Computed values

Task: estimate the PBEsol+D3(BJ) result for a neutral vacant selenium site in hexagonal Cd3S2Se in #186 (supercell size: 36 atoms, reference: pure elements) (remark: doubtful: it includes the strain energy of another functional's geometry).
Answer: defect formation enthalpy ΔH_f 3.19 eV